Computed values

FeCrCu4Si2Se8 (space group Amm2, no. 38) by SOGGA11 (remark: doubtful: it includes the strain energy of another functional's geometry) => energy of mixing from Cu2FeSiSe4 and Cu2CrSiSe4 in the I-42m structure 3.254 meV/atom